First-principles data

Q: What does rev-vdW-DF2 give for a monoclinic Al1 Cu1(310) slab (C2/m) (outer planes as cut: Al/Cu/Cu/Al2 at depths of 0.0/0.2/0.5/0.9 Å, axes: 12.1 × 4.1 × 6.9 Å) (remark: not checked against measurements)?
A: The surface energy (at mid-range chemical potentials) is 1.59 J/m², the surface energy (Al-poor limit) is 1.60 J/m² and the surface energy (Al-rich limit) is 1.58 J/m².

Task: estimate the r2SCAN+rVV10 result for an unsupported (100) nanosheet comprising 5 cationic layers of orthorhombic Pbcn-ZrO$_{2}$ (5.0 x 5.6 x 5.2 Å reference cell for hkl, uncovered surfaces) (remark: not checked against measurements; the Pbcn crystal isn't quite a minimum; it may have no barrier to the lower form; only metastable).
Answer: surface energy (mean of both faces) 2.18 J/m², energy relative to the bulk monoclinic (P21/c) phase 933.7 meV per cation, energy above the lowest structure found for this film 102 meV per cation and magnitude of the difference between its faces' vacuum levels 0.00 eV

Task: estimate the r2SCAN+rVV10 result for I41/amd TiO$_{2}$ (anatase) as a freestanding (001) slab 6 cation layers thick (2×2 cell of area 57 Å², 3 O on each side replaced one-for-one with NH) (remark: not checked against measurements).
Answer: surface energy (mean of both faces, relative to the crystal and free NH3 and H2O at 0 K) 2.04 J/m² and energy change from the bare film (per O replaced by NH, taking up NH3 and giving off H2O, negative if favorable) 0.807 eV

Q: What does optB88-vdW//rev-vdW-DF2 give for a (10-11) slab of hexagonal tantalum disilicide (TaSi$_{2}$) (P6$_{4}$22) (outer planes as cut: Si/Si/Si/TaSi at depths of 0.0/0.1/0.7/1.2 Å) (remark: not checked against measurements)?
A: The surface energy (at mid-range chemical potentials) is 1.99 J/m².

Q: What does LDA on r2SCAN+rVV10 geometries give for a freestanding (111)-oriented monoclinic HfO$_{2}$ (P21/c) thin film with a thickness of 5 cation layers (2×1 lateral cell, bare surfaces) (remark: not checked against measurements)?
A: The surface energy (mean of both faces) is 1.64 J/m², the energy relative to the bulk monoclinic (P21/c) phase is 498.7 meV per cation and the magnitude of the difference between its faces' vacuum levels is 0.00 eV.

Q: What does RPBE//rev-vdW-DF2 give for the (211) surface of CuAl2 (I4/mcm) (outer planes as cut: Al/Al/Al/Cu at depths of 0.0/0.1/0.4/0.7 Å, axes: 6.0 × 6.0 × 4.9 Å) (remark: not checked against measurements)?
A: The surface energy (at mid-range chemical potentials) is 1.13 J/m².

Task: estimate the one-shot HSE06 on r2SCAN+rVV10 orbitals and geometries result for the 6-cation-layer free-standing (100) slab of C2/m θ-Al$_{2}$O$_{3}$ (indexed using lattice parameters 11.8, 2.9 and 5.6 Å, applied biaxial strain of -2%, nothing adsorbed) (remark: not checked against measurements).
Answer: surface energy (mean of both faces, relative to the equally strained crystal) 0.59 J/m², energy relative to the bulk α (corundum, R-3c) phase without strain 163.4 meV per cation and energy of the equally strained crystal that it was cut from relative to the bulk α (corundum, R-3c) phase without strain 67.9 meV per cation

Q: What does optB88-vdW//rev-vdW-DF2 give for the (001) surface of Al3Ta (I4/mmm) (outer planes as cut: AlTa/Al2/AlTa/Al2 at depths of 0.0/2.1/4.3/6.4 Å, axes: 3.8 × 3.8 × 8.6 Å) (remark: not checked against measurements)?
A: The surface energy (at mid-range chemical potentials) is 2.36 J/m².